{"compound": "unsupported 6-cation-layer (011) slab cleaved from ferroelectric o-HfO2 (Pca21)", "system": "polar c axis, 1 O²⁻ moved from the negative face to the positive face per 1×2 surface supercell of 74 Å²", "method": "HSE06 on r2SCAN+rVV10 geometries", "remark": "not checked against measurements; the k-mesh can miss a band edge", "electron affinity from the bulk CBM at the positive polar surface [eV]": 0.80, "E_ea relative to the bulk conduction-band edge (negatively polarised face) [eV]": 1.49}
{"compound": "a free-standing (111) film of 2 cation layers cut from monoclinic (P21/c) ZrO2", "system": "with 4 H2O taken up on each face per 49 Å² cell", "method": "r2SCAN+rVV10", "remark": "not checked against measurements; sensitive to the arrangement of H; the k-mesh can miss a band edge", "χ (bulk CBM, two-surface average) [eV]": 2.30}
{"compound": "slab model of the monoclinic Hf0.5Zr0.5O2 (010) surface (P21/c, free-standing, 6 cation layers)", "system": "lateral cell dimensions optimized, areas counted as cut, Hf and Zr on alternating atomic planes, nothing adsorbed", "method": "one-shot HSE06 on r2SCAN+rVV10 orbitals and geometries", "remark": "not checked against measurements; the k-mesh can miss a band edge", "electron affinity (E_vac − bulk E_C), higher-E_vac face [eV]": 3.44, "bulk-based EA of the surface with the lower E_vac [eV]": 3.41}